{"compound": "OsB", "space_group": "P-6m2", "method": "isotropic Eliashberg theory in PBEsol", "superconducting temperature by isotropic Eliashberg theory [K]": 0.0}
{"compound": "rhombohedral Nb₄Ru₄TcY", "space_group": "R3̄m", "method": "isotropic Eliashberg theory in r²SCAN", "superconducting temperature by isotropic Eliashberg theory [K]": 12.4}
{"compound": "tetragonal BrO₂₈Re₇Sr₄", "space_group": "P4̄", "system": "ISPIN = 1", "method": "r²SCAN", "volume [Å³ per atom]": 21.7}
{"compound": "tetragonal InMg₂", "space_group": "I4₁/amd", "method": "GGA-PBEsol", "density [g/cm³]": 4.08, "states at Fermi level [per eV per atom]": 0.36}